Computed values

[r2SCAN meta-GGA] Mn3Nb2O8 in C2/c: net magnetization = 0.00 μB/atom